At the PBEsol level, anatase-phase TiO2 ((100) film at -0.5% biaxial strain, space group Imma) (remark: not checked against measurements) shows a lowest zone-center optical phonon (24-atom cell, no LO-TO splitting) of 65 cm-1 and a highest zone-center optical phonon (24-atom cell, no LO-TO splitting) of 812 cm-1.